| Crystal | Space group | Case | Theory | Density of states within about 0.2 eV of the Fermi level [states/eV per atom] | Mean Fermi velocity [10⁵ m/s] | Spin polarisation near the Fermi level [%] | Largest spin moment on one atom [μB] |
|---|---|---|---|---|---|---|---|
| MnPtNiGa | F-43m | at 8 GPa | LDA | 0.627 | 4.450 | -28.20 | 3.232 |